Simulation summary

crystal	system	theory	remark	first-neighbour distance of the Y atom [Å]
Y interstitial in hydrogenated amorphous silicon carbonitride (a-SiCN:H, 21 at.% H)	in the +3 charge state, mean over the most stable site of each cell	r²SCAN	this method missed its lab check; the glass is a bond-switching model; the guest binds to a flaw of the glass in some cells	2.21